* the reaction CHCHC(O)CHCCHC* → CCHC(O)CHCCHC* + H* on Ru(0001): harmonic transition-state theory on r2SCAN+rVV10//rev-vdW-DF2 (remark: the same calculation in rev-vdW-DF2 missed its lab check on barriers) log10 of the rate constant of the forward reaction in s⁻¹ at 200 °C 11.4, log10 of the rate constant of the forward reaction in s⁻¹ at 300 °C 11.8, log10 of the rate constant of the forward reaction in s⁻¹ at 400 °C 12.0, log10 k$_{b}$ (s⁻¹ per site, unit coverages) at 300 °C 7.5
* B–I bond cleavage in adsorbed BI on Cu(111), leaving B* and I*: harmonic transition-state theory on rev-vdW-DF2 (remark: this method missed its lab check on barriers) log10 of the rate constant of the forward reaction in s⁻¹ at 200 °C 5.2, log10 of the rate constant of the forward reaction in s⁻¹ at 300 °C 6.4, log10 of the rate constant of the forward reaction in s⁻¹ at 400 °C 7.3, log10 k$_{b}$ (s⁻¹ per site, unit coverages) at 300 °C 9.1
* dissociation step *Al(C$_{2}$H$_{5}$)$_{3}$Cl → *Al(C$_{2}$H$_{5}$)$_{2}$Cl + *C$_{2}$H$_{5}$ on the Al-terminated (001) facet of theta-phase CuAl$_{2}$: harmonic transition-state theory on RPBE//rev-vdW-DF2 log10 of the rate constant of the forward reaction in s⁻¹ at 200 °C 8.2, log10 of the rate constant of the forward reaction in s⁻¹ at 300 °C 8.9, log10 of the rate constant of the forward reaction in s⁻¹ at 400 °C 9.4, log10 k$_{b}$ (s⁻¹ per site, unit coverages) at 300 °C 4.3
* MoCl$_{4}$* → MoCl$_{3}$* + Cl* on Mo(110) precovered with 8.0 Cl/nm², simulation cell of 1.12 nm² in the surface plane: harmonic transition-state theory on optB88-vdW//rev-vdW-DF2 (remark: the same calculation in rev-vdW-DF2 missed its lab check on clean surfaces' barriers; the layer rearranges into a higher form than its reference, and a lower one may exist; an adsorbed state may be short-lived; the barrier may be far too high, as the path may not begin at the reactant's lowest pose; may be too fast, as any rise to the separated fragments isn't counted) log10 of the rate constant of the forward reaction in s⁻¹ at 200 °C 7.9, log10 of the rate constant of the forward reaction in s⁻¹ at 300 °C 8.8, log10 of the rate constant of the forward reaction in s⁻¹ at 400 °C 9.4
* H transfer to the surface (Si$_{2}$H$_{6}$* → SiH$_{3}$SiH$_{2}$* + H*) on the Si-terminated (112) slab of tetragonal MoSi$_{2}$ with a preadsorbed Mo layer of 19.4 atoms nm⁻², simulation cell of 1.24 nm² in the surface plane: harmonic transition-state theory on RPBE//rev-vdW-DF2 (remark: the surface itself rearranges; the layer rearranges into a lower form than its reference; an adsorbed state may be short-lived; it may split as it lands; only an estimate, as no saddle converged) log10 of the rate constant of the forward reaction in s⁻¹ at 200 °C 12.9, log10 of the rate constant of the forward reaction in s⁻¹ at 300 °C 13.0, log10 of the rate constant of the forward reaction in s⁻¹ at 400 °C 13.0
* dissociation of adsorbed Mo(NH$_{3}$)(CO)$_{3}$ into adsorbed Mo(NH$_{2}$)(CO)$_{3}$ and H on Mo/N-terminated β-Mo$_{2}$N(001): harmonic transition-state theory on optB88-vdW//rev-vdW-DF2 (remark: the same calculation in rev-vdW-DF2 missed its lab check on barriers) log10 of the rate constant of the forward reaction in s⁻¹ at 200 °C 0.5, log10 of the rate constant of the forward reaction in s⁻¹ at 300 °C 2.7, log10 of the rate constant of the forward reaction in s⁻¹ at 400 °C 4.3, log10 k$_{b}$ (s⁻¹ per site, unit coverages) at 300 °C -1.1
* Rh(111): SiHOC(CH$_{3}$)(CHC(CH$_{3}$)(O))* -> SiOC(CH$_{3}$)(CHC(CH$_{3}$)(O))* + H*: harmonic transition-state theory on RPBE//rev-vdW-DF2 log10 of the rate constant of the forward reaction in s⁻¹ at 200 °C 12.0, log10 of the rate constant of the forward reaction in s⁻¹ at 300 °C 12.3, log10 of the rate constant of the forward reaction in s⁻¹ at 400 °C 12.4, log10 k$_{b}$ (s⁻¹ per site, unit coverages) at 300 °C 10.9
* the reaction CH3CH(CH3)OH* → CH3CH(CH3)O* + H* on N/Ti-terminated TiN(100): harmonic transition-state theory on optB88-vdW//rev-vdW-DF2 (remark: the same calculation in rev-vdW-DF2 missed its lab check on barriers) log10 of the rate constant of the forward reaction in s⁻¹ at 200 °C 9.9, log10 of the rate constant of the forward reaction in s⁻¹ at 300 °C 10.4, log10 of the rate constant of the forward reaction in s⁻¹ at 400 °C 10.7, log10 k$_{b}$ (s⁻¹ per site, unit coverages) at 300 °C 5.8, log10 of the reactive uptake coefficient per gas-surface collision at T = 300 °C 0.0
* the reaction cyclo[C(CH2CH3)(SiCl3)CHCHCHCH]* → (EtCp)* + SiCl3* on Ni/Si-terminated NiSi(010) (axes b < a < c): harmonic transition-state theory on r2SCAN+rVV10//rev-vdW-DF2 (remark: the same calculation in rev-vdW-DF2 missed its lab check on barriers; the barrier may be too low, as DFT didn't follow the whole path) log10 of the rate constant of the forward reaction in s⁻¹ at 200 °C -8.2, log10 of the rate constant of the forward reaction in s⁻¹ at 300 °C -4.1, log10 of the rate constant of the forward reaction in s⁻¹ at 400 °C -1.3, log10 k$_{b}$ (s⁻¹ per site, unit coverages) at 300 °C -13.3, log10 of the reactive uptake coefficient per gas-surface collision at T = 300 °C -2.6
* reaction SiHN(C(CH3)(NCH3))(CH3)* → SiN(C(CH3)(NCH3))(CH3)* + H* on Sc/Si-terminated ScSi(010) (axes c < a < b): harmonic transition-state theory on rev-vdW-DF2 (remark: this method missed its lab check on barriers; the program warned about an electronic state) log10 of the rate constant of the forward reaction in s⁻¹ at 200 °C 9.2, log10 of the rate constant of the forward reaction in s⁻¹ at 300 °C 10.0, log10 of the rate constant of the forward reaction in s⁻¹ at 400 °C 10.5, log10 k$_{b}$ (s⁻¹ per site, unit coverages) at 300 °C 7.9
* cleavage of iodine from surface-bound SiBr$_{2}$I, with SiBr$_{2}$ and I both staying adsorbed, on C54-TiSi$_{2}$(111) terminated by silicon: harmonic transition-state theory on r2SCAN+rVV10//rev-vdW-DF2 (remark: the same calculation in rev-vdW-DF2 missed its lab check on barriers) log10 of the rate constant of the forward reaction in s⁻¹ at 200 °C 11.6, log10 of the rate constant of the forward reaction in s⁻¹ at 300 °C 11.7, log10 of the rate constant of the forward reaction in s⁻¹ at 400 °C 11.8, log10 k$_{b}$ (s⁻¹ per site, unit coverages) at 300 °C 9.8
* reaction Ru(acac)2* → Ru(acac)* + acac* on Ru/Si-terminated CsCl-type RuSi(110), acac: acetylacetonate: harmonic transition-state theory on rev-vdW-DF2 (remark: this method missed its lab check on barriers; the surface itself rearranges; DFT didn't follow the whole path) log10 of the rate constant of the forward reaction in s⁻¹ at 200 °C 2.4, log10 of the rate constant of the forward reaction in s⁻¹ at 300 °C 4.2, log10 of the rate constant of the forward reaction in s⁻¹ at 400 °C 5.4, log10 k$_{b}$ (s⁻¹ per site, unit coverages) at 300 °C 6.8
* Co(CO)$_{3}$(NO)* → Co(CO)$_{2}$(NO)* + CO* on Si-terminated CoSi$_{2}$(111): harmonic transition-state theory on rev-vdW-DF2 (remark: this method missed its lab check on barriers; the saddle is mainly another motion than the bond's breaking; a reactant or product has no intact minimum) log10 of the rate constant of the forward reaction in s⁻¹ at 200 °C 6.0, log10 of the rate constant of the forward reaction in s⁻¹ at 300 °C 7.1, log10 of the rate constant of the forward reaction in s⁻¹ at 400 °C 7.8, log10 of the reactive uptake coefficient per gas-surface collision at T = 300 °C -6.6
* splitting of SiH$_{3}$SiH* into SiH$_{3}$* + SiH* on the mixed cobalt/silicon-terminated CoSi(100) surface: harmonic transition-state theory on optB88-vdW//rev-vdW-DF2 (remark: the same calculation in rev-vdW-DF2 missed its lab check on barriers) log10 of the rate constant of the forward reaction in s⁻¹ at 200 °C 9.0, log10 of the rate constant of the forward reaction in s⁻¹ at 300 °C 9.7, log10 of the rate constant of the forward reaction in s⁻¹ at 400 °C 10.2, log10 k$_{b}$ (s⁻¹ per site, unit coverages) at 300 °C 11.6
* reaction Ta((CH3)3CN)(N(CH3)2)* → Ta((CH3)3CN)* + N(CH3)2* on Al-terminated Al3Ta(110): harmonic transition-state theory on optB88-vdW//rev-vdW-DF2 (remark: the same calculation in rev-vdW-DF2 missed its lab check on barriers; an earlier saddle may be higher) log10 of the rate constant of the forward reaction in s⁻¹ at 200 °C 1.5, log10 of the rate constant of the forward reaction in s⁻¹ at 300 °C 3.5, log10 of the rate constant of the forward reaction in s⁻¹ at 400 °C 4.8, log10 k$_{b}$ (s⁻¹ per site, unit coverages) at 300 °C 9.5
* the reaction Me-amd* + N2H4* → HMe-amd* + NH2NH* on Ir(111), HMe-amd: N,N'-dimethylacetamidine, Me-amd: N,N'-dimethylacetamidinate: harmonic transition-state theory on rev-vdW-DF2 (remark: this method missed its lab check on barriers; the barrier may be too low, as DFT didn't follow the whole path) log10 of the forward rate constant in s⁻¹ at 200 °C, per site at unit coverages 6.2, log10 of the forward rate constant in s⁻¹ at 300 °C, per site at unit coverages 7.2, log10 of the forward rate constant in s⁻¹ at 400 °C, per site at unit coverages 7.9, log10 k$_{b}$ (s⁻¹ per site, unit coverages) at 300 °C 7.6
* splitting of surface-bound BO into adsorbed boron and oxygen atoms on Al/Rh-terminated RhAl(110): harmonic transition-state theory on r2SCAN+rVV10//rev-vdW-DF2 (remark: the same calculation in rev-vdW-DF2 missed its lab check on barriers) log10 of the rate constant of the forward reaction in s⁻¹ at 200 °C -8.1, log10 of the rate constant of the forward reaction in s⁻¹ at 300 °C -4.7, log10 of the rate constant of the forward reaction in s⁻¹ at 400 °C -2.3, log10 k$_{b}$ (s⁻¹ per site, unit coverages) at 300 °C 4.6
* NH$_{2}$* + O* → NH* + OH* step on the (110) surface of IrAl with mixed Al/Ir termination: harmonic transition-state theory on rev-vdW-DF2 (remark: this method missed its lab check on barriers) log10 of the forward rate constant in s⁻¹ at 200 °C, per site at unit coverages 3.7, log10 of the forward rate constant in s⁻¹ at 300 °C, per site at unit coverages 5.3, log10 of the forward rate constant in s⁻¹ at 400 °C, per site at unit coverages 6.5, log10 k$_{b}$ (s⁻¹ per site, unit coverages) at 300 °C 6.3
* the reaction Al(CH3)2* → Al(CH3)* + CH3* on Al-terminated Al3Ti(110): harmonic transition-state theory on RPBE//rev-vdW-DF2 (remark: no saddle, as the path falls straight to the products) log10 of the rate constant of the forward reaction in s⁻¹ at 200 °C 11.8, log10 of the rate constant of the forward reaction in s⁻¹ at 300 °C 11.9, log10 of the rate constant of the forward reaction in s⁻¹ at 400 °C 12.0, log10 k$_{b}$ (s⁻¹ per site, unit coverages) at 300 °C 10.5
* Al(C$_{2}$H$_{5}$)$_{3}$Br* dissociation to Al(C$_{2}$H$_{5}$)$_{3}$* + Br* on the (110) face of the γ phase of TiAl, Al-terminated: harmonic transition-state theory on rev-vdW-DF2 (remark: this method missed its lab check on barriers) log10 of the rate constant of the forward reaction in s⁻¹ at 200 °C 8.5, log10 of the rate constant of the forward reaction in s⁻¹ at 300 °C 9.3, log10 of the rate constant of the forward reaction in s⁻¹ at 400 °C 9.9, log10 k$_{b}$ (s⁻¹ per site, unit coverages) at 300 °C 9.1
* Ni(CH$_{2}$CHCH$_{2}$)$_{2}$* → Ni(CH$_{2}$CHCH$_{2}$)* + CH$_{2}$CHCH$_{2}$* on Si-terminated NiSi$_{2}$(111): harmonic transition-state theory on optB88-vdW//rev-vdW-DF2 (remark: the same calculation in rev-vdW-DF2 missed its lab check on barriers) log10 of the rate constant of the forward reaction in s⁻¹ at 200 °C 11.5, log10 of the rate constant of the forward reaction in s⁻¹ at 300 °C 11.8, log10 of the rate constant of the forward reaction in s⁻¹ at 400 °C 12.0, log10 k$_{b}$ (s⁻¹ per site, unit coverages) at 300 °C 8.6, log10 of the reactive uptake coefficient per gas-surface collision at T = 300 °C 0.0
* the reaction TaNCl3* → TaCl3* + N* on N-terminated ε-TaN(10-11): harmonic transition-state theory on rev-vdW-DF2 (remark: this method missed its lab check on barriers; the saddle is mainly another motion than the bond's breaking) log10 of the rate constant of the forward reaction in s⁻¹ at 200 °C -5.9, log10 of the rate constant of the forward reaction in s⁻¹ at 300 °C -2.7, log10 of the rate constant of the forward reaction in s⁻¹ at 400 °C -0.4, log10 k$_{b}$ (s⁻¹ per site, unit coverages) at 300 °C 5.0
* CH$_{2}$C(CH$_{2}$)N* → CH$_{2}$CN* + CH$_{2}$* reaction on nickel-terminated δ-Ni$_{2}$Si(100) (axes b < a < c): harmonic transition-state theory on optB88-vdW//rev-vdW-DF2 (remark: the same calculation in rev-vdW-DF2 missed its lab check on barriers) log10 of the rate constant of the forward reaction in s⁻¹ at 200 °C -1.3, log10 of the rate constant of the forward reaction in s⁻¹ at 300 °C 1.2, log10 of the rate constant of the forward reaction in s⁻¹ at 400 °C 3.0, log10 k$_{b}$ (s⁻¹ per site, unit coverages) at 300 °C 2.9
* the reaction H2* + I* → HI* + H* on Al/Sc-terminated Al3Sc(111): harmonic transition-state theory on rev-vdW-DF2 (remark: this method missed its lab check on barriers; a lower path, on which other bonds change too, may exist) log10 of the forward rate constant in s⁻¹ at 200 °C, per site at unit coverages -3.0, log10 of the forward rate constant in s⁻¹ at 300 °C, per site at unit coverages -0.3, log10 of the forward rate constant in s⁻¹ at 400 °C, per site at unit coverages 1.6, log10 k$_{b}$ (s⁻¹ per site, unit coverages) at 300 °C 10.4